DFT results

| Compound | Symmetry | Case | Method | Longest Nb–neighbour distance in the first coordination sphere [Å] | Volume strain ε<sub>V</sub> [%] |
|---|---|---|---|---|---|
| NbPtSe<sub>4</sub> | P2/m | at 6 GPa | PBE+D3(BJ) | 2.585 | -9.256 |